We ran r²SCAN+U on CdCoFeF₆ (P4₂nm) and found that its electrons per atom (filled shells, Cd 4d) is 9.9, its band centre from the valence band top (filled shells, Cd 4d) is -7.69 eV, its electrons per atom (filled shells, Co 3d) is 7.1, its band centre from the valence band top (filled shells, Co 3d) is -3.42 eV, its electrons per atom (filled shells, Fe 3d) is 6.1 and its band centre from the valence band top (filled shells, Fe 3d) is -3.28 eV.
When LiPbNpO₅ (C2/c) is calculated with r2SCAN, the electrons per atom (filled shells, Np 5f) is 3.5, the band centre from the valence band top (filled shells, Np 5f) is -1.98 eV, the electrons per atom (filled shells, O 2p) is 4.6 and the band centre from the valence band top (filled shells, O 2p) is -2.15 eV.
When LaIrP (P2₁3) is calculated with r2SCAN, the electrons per atom (filled shells, La 5d) is 2.1, the band centre from the Fermi level (filled shells, La 5d) is -2.79 eV, the electrons per atom (filled shells, La 4f) is 0.2, the band centre from the Fermi level (filled shells, La 4f) is -2.10 eV, the electrons per atom (filled shells, Ir 5d) is 8.1 and the band centre from the Fermi level (filled shells, Ir 5d) is -3.13 eV.
We ran r2SCAN on LaHfRh2 (Cmcm) and found that its electrons per atom (filled shells, La 5d) is 2.2, its band centre from the Fermi level (filled shells, La 5d) is -2.11 eV, its electrons per atom (filled shells, La 4f) is 0.2, its band centre from the Fermi level (filled shells, La 4f) is -1.95 eV, its electrons per atom (filled shells, Hf 5d) is 2.7 and its band centre from the Fermi level (filled shells, Hf 5d) is -3.03 eV.
We ran r²SCAN+rVV10 on La₅Sb₂NSe (P4/mmm) and found that its electrons per atom (filled shells, La 5d) is 2.0, its band centre from the Fermi level (filled shells, La 5d) is -2.26 eV, its electrons per atom (filled shells, La 4f) is 0.2, its band centre from the Fermi level (filled shells, La 4f) is -2.07 eV, its electrons per atom (filled shells, Sb 5s) is 1.5 and its band centre from the Fermi level (filled shells, Sb 5s) is -9.41 eV.
We ran r2SCAN on KOsOF₄ (C2/m) and found that its electrons per atom (filled shells, F 2p) is 5.5 and its band centre from the valence band top (filled shells, F 2p) is -4.63 eV.
We ran r2SCAN on Ca₆Pd₂Si (P6̄2m) and found that its electrons per atom (filled shells, Pd 4d) is 9.7, its band centre from the Fermi level (filled shells, Pd 4d) is -2.75 eV, its electrons per atom (filled shells, Si 3p) is 4.4 and its band centre from the Fermi level (filled shells, Si 3p) is -1.87 eV.
When HfNi₃P₂ (C2/m) is calculated with r2SCAN, the electrons per atom (filled shells, Hf 5d) is 3.3, the band centre from the Fermi level (filled shells, Hf 5d) is -3.64 eV, the electrons per atom (filled shells, Ni 3d) is 8.8, the band centre from the Fermi level (filled shells, Ni 3d) is -2.73 eV, the electrons per atom (filled shells, P 3p) is 3.8 and the band centre from the Fermi level (filled shells, P 3p) is -5.74 eV.
When TiCoRuSi (F4̄3m) is calculated with r2SCAN, the electrons per atom (filled shells, Ti 3d) is 2.9, the band centre from the Fermi level (filled shells, Ti 3d) is -2.94 eV, the electrons per atom (filled shells, Co 3d) is 7.9, the band centre from the Fermi level (filled shells, Co 3d) is -2.55 eV, the electrons per atom (filled shells, Ru 4d) is 7.5 and the band centre from the Fermi level (filled shells, Ru 4d) is -3.25 eV.
When Eu₂InSbO₇ (Imma) is calculated with r2SCAN, the electrons per atom (filled shells, Eu 5d) is 1.1, the band centre from the valence band top (filled shells, Eu 5d) is -2.95 eV, the electrons per atom (filled shells, Eu 4f) is 6.2, the band centre from the valence band top (filled shells, Eu 4f) is -1.06 eV, the electrons per atom (filled shells, In 5s) is 0.5 and the band centre from the valence band top (filled shells, In 5s) is -4.94 eV.
When AuZn₁₂Ga₆ (R3̄) is calculated with r2SCAN, the electrons per atom (filled shells, Au 5d) is 9.8, the band centre from the Fermi level (filled shells, Au 5d) is -4.80 eV, the electrons per atom (filled shells, Zn 3d) is 10, the band centre from the Fermi level (filled shells, Zn 3d) is -7.75 eV, the electrons per atom (filled shells, Ga 4s) is 1.5 and the band centre from the Fermi level (filled shells, Ga 4s) is -6.62 eV.
We ran r2SCAN on La₅Ir₃ (P4/ncc) and found that its electrons per atom (filled shells, La 5d) is 2.2, its band centre from the Fermi level (filled shells, La 5d) is -2.25 eV, its electrons per atom (filled shells, La 4f) is 0.2, its band centre from the Fermi level (filled shells, La 4f) is -2.06 eV, its electrons per atom (filled shells, Ir 5d) is 8.0 and its band centre from the Fermi level (filled shells, Ir 5d) is -2.55 eV.